1. monoclinic Li₂CaBr₄ (space group C2/m), S atom occupying a Br lattice site (S_Br) (3-fold site), 1 of 20 replaced: r²SCAN0 (remark: doubtful) theoretical maximum gap around the Fermi energy 3.688 eV
2. rhombohedral Be₆NiZn (space group R3̄m), (112̄0) slab, slab thickness = 9.2 Å: r²SCAN+rVV10 surface energy 1.99 J m⁻²